Within PBEsol+SOC, Pd5Ni (space group P4/mmm) is found to have a total magnetic moment per atom of 0.35 μB per atom.
Within hybrid DFT (HSE06), tricobalt nitride (space group P6322) ((11-20) plane strained biaxially by -1.5%) is found to have a total magnetic moment per atom of 1.00 μB per atom.
Within DFT (r2SCAN), RhAu (space group I41/amd) (in the RhPt lattice) is found to have a total magnetic moment per atom of 0.52 μB per atom.
Mn3ZnS2Te2 (space group R3m) (on the lattice of Cd3ZnS2Te2) was studied in DFT (PBEsol), where its total magnetic moment per atom equals 1.86 μB per atom.
Mn2CoZn (space group P4mm) (pressurized to 10 GPa) was studied in DFT (r2SCAN), where its total magnetic moment per atom equals 1.76 μB per atom.
Within TASK, NiSiO3 (space group R-3) is found to have a total magnetic moment per atom of 0.40 μB per atom.
Within DFT (LDA), monoclinic wolframite-type cupric tungstate ((010) plane strained biaxially by +3%) (remark: not the ground state) is found to have a total magnetic moment per atom of 0.14 μB per atom.
hexagonal InFeO3 (space group P63/mmc) was studied in HSE12s (remark: not the ground state), where its total magnetic moment per atom equals 1.00 μB per atom.